Calculated properties

[PBEsol] Tl2AlH5 (P4/mmm): G_VRH = 13.10 GPa, E_VRH = 33.84 GPa, elastic stiffness c11 = 50.74 GPa, elastic stiffness c12 = 0.89 GPa, elastic stiffness c13 = 21.65 GPa
[PET-OMat-S (machine-learned potential)] ScTiAu2 (P4/mmm): G_VRH = 26.99 GPa, E_VRH = 75.21 GPa, elastic stiffness c11 = 130.8 GPa, elastic stiffness c12 = 109.7 GPa, elastic stiffness c13 = 110.2 GPa, elastic stiffness c33 = 139.2 GPa
[PET-OMAD-S (machine-learned potential)] ordered Li3Sb0.5As0.5 (P4/mmm), (1+1) SL: G_VRH = 25.04 GPa, E_VRH = 60.65 GPa, Poisson's ratio νH in the Hill approximation = 0.211, polycrystalline longitudinal sound velocity = 4.639 km/s, transverse elastic wave velocity in the polycrystal = 2.808 km/s, elastic Debye temperature θD = 370.0 K
[MACE-MPA-0 (machine-learned potential)] ordered Mg0.5Zn0.5SnO3 (Imm2): G_VRH = 24.27 GPa, E_VRH = 65.10 GPa, maximum zone-centre phonon frequency ω_max of the modelled cell = 686.6 cm^-1, ΔH_mix relative to ZnSnO3 (Amm2) and MgSnO3 (Amm2) = -0.216 meV atom⁻¹, Poisson's ratio νH in the Hill approximation = 0.341, polycrystalline longitudinal sound velocity = 4.991 km/s
[PET-MAD-S 1.6 (machine-learned potential)] Hg5S3Te2 (I-4m2): G_VRH = 13.41 GPa, E_VRH = 36.73 GPa, elastic stiffness c11 = 73.25 GPa, elastic stiffness c12 = 27.14 GPa, elastic stiffness c13 = 41.82 GPa, elastic stiffness c33 = 53.84 GPa
[PET-OMat-S (machine-learned potential)] ordered AlP0.2As0.4Sb0.4 (Imm2): G_VRH = 35.83 GPa, E_VRH = 89.90 GPa, Poisson's ratio νH in the Hill approximation = 0.255, theoretical Vickers hardness (Hv, empirical model) = 5.411 GPa, polycrystalline longitudinal sound velocity = 5.456 km/s, transverse elastic wave velocity in the polycrystal = 3.131 km/s
[PET-OMAD-S (machine-learned potential)] AuSbO4 (C2/c): G_VRH = 26.27 GPa, E_VRH = 65.84 GPa, Poisson's ratio νH in the Hill approximation = 0.253, polycrystalline longitudinal sound velocity = 3.526 km/s, transverse elastic wave velocity in the polycrystal = 2.026 km/s, elastic Debye temperature θD = 262.9 K
[PET-OMat-S (machine-learned potential)] W2NiAl3 (R-3m): G_VRH = 109.3 GPa, E_VRH = 271.5 GPa, elastic stiffness c11 = 301.5 GPa, elastic stiffness c12 = 81.69 GPa, elastic stiffness c13 = 106.6 GPa, elastic stiffness c33 = 409.8 GPa